According to HISS, a Ge dangling bond (backed by three O) with Al in place of the Ge near the interface of GeO2 on Ge(001) (3.6 Å into the amorphous GeO2 from interface 2) (remark: one site in one model; shallow levels aren't counted; includes a wider rearrangement of the stack) has a stable charge across the gap of Ge of 0.00 e.